Calculated properties

compound & system & theory & remark & stable charge with the Fermi level at the VBM of Ge [e] & stable charge with the Fermi level at the CBM of Ge [e] \\
\hline
Ge dangling bond bonded to two O atoms and one Ge atom near the interface between GeO₂ and Ge(001) in model 2 & 1.2 Å into the amorphous GeO2 from interface 1 & HISS & one site in one model; shallow levels aren't counted & 1 & -1 \\